Calculated properties

revTPSS run on monoclinic PbC2N2S2 (space group C2/c), neutral V_{N} defect, 28-atom supercell (remark: doubtful) finished: calculated widest gap near the Fermi level = 1.156 eV
PET-OMat-S (machine-learned potential) run on tetragonal VRuGa (space group I4mm) finished: energy of formation = -0.3 eV per atom